Simulation summary

We ran DFT (PBEsol) on A15 Mo3Sn and found that its lowest optical phonon frequency at Γ (imaginary shown as negative) is 105.5 cm^-1.